DFT results

Calculations on the lutetium aluminum gallium nitride LuAl$_{2}$Ga$_{2}$N$_{5}$ (space group R3m) with PBEsol yield a formation energy of -1.03 eV/atom.
With LDA, we obtain for Hg$_{2}$Cd$_{3}$S$_{4}$Se (space group R3m) a formation energy of -0.49 eV/atom.